DFT results

We ran HSE06@PBE on a free-standing 2D crystal of GeSb2Te4 (GST-124) (+2% uniaxial strain along the shortest lattice vector) and found that its E_vac − E_CBM is 4.13 eV.

When a free-standing 2D crystal of MoO3 (molybdic anhydride) (in-plane εxx = εyy = +1.5%) is calculated with DFT-PBEsol, the E_vac − E_CBM is 6.68 eV.

When a free-standing 2D crystal of InS (indium(II) sulfide) (uniaxial strain εyy = +1.6%, y in-plane and ⊥ shortest lattice vector) is calculated with DFT-HSE06, the E_vac − E_CBM is 4.37 eV.

We ran DFT-PBE on a sheet of BiSbSTe2 (+0.5% biaxial strain in its plane) and found that its E_vac − E_CBM is 4.51 eV.

When a free-standing 2D crystal of Cd2ZnCl6 (in-plane εxx = εyy = +3.6%) is calculated with WC, the E_vac − E_CBM is 4.00 eV.

When a free-standing 2D crystal of InTe (indium(II) telluride) (at the lattice parameters of InSe) is calculated with HSE06@PBE, the E_vac − E_CBM is 3.52 eV.

We ran DFT-PBE on a sheet of PTeAsSe2 (remark: doubtful) and found that its E_vac − E_CBM is 4.62 eV.

We ran DFT (LDA) on a free-standing 2D crystal of AlS (aluminium monosulfide) and found that its E_vac − E_CBM is 3.64 eV.

When a free-standing 2D crystal of SnSb2Te4 (in-plane εxx = εyy = +0.8%) is calculated with DFT-HSE06, the E_vac − E_CBM is 4.41 eV.

We ran PBE0@PBE on a sheet of LiO4Br and found that its E_vac − E_CBM is 3.63 eV.

When a free-standing 2D crystal of Bi2GaSbTe6 (at the lattice parameters of Bi2InSbTe6) is calculated with PW91 (remark: doubtful), the E_vac − E_CBM is 4.61 eV.

When a sheet of Cd2AsBr (+2.4% uniaxial strain in its plane, at right angles to a shortest lattice vector) is calculated with DFT-r2SCAN (remark: doubtful), the E_vac − E_CBM is 4.43 eV.